Simulation summary

| compound | space group | system | functional | result |
|---|---|---|---|---|
| alpha-LiAlO2 | R-3m | at 3 GPa | LDA (VWN) | CBM effective mass 0.53 m_e |
| ordered ZnSe0.8Te0.2 | I-4m2 | - | PBEsol | calculated min. direct gap 0.988 eV |
| In2GaAlSe6 | Cm | - | PBE+D3(BJ) | calculated min. direct gap 0.869 eV |
| barium lead vanadium selenide BaPbV2Se6 | P-6m2 | under 2 GPa | PET-OMat-S (machine-learned potential) | mean atomic volume 23.8 A^3/atom |